Crystal  Case  Functional  Remark  Initial-state La 3d binding-energy shift from the perfect crystal (one atom 4.6 Å from the defect's centre) [eV]
hexagonal lanthanum oxide  Hᵢ-Y_La, in the q = +1 charge state  r2SCAN  such values missed their lab check, which had only other elements  0.12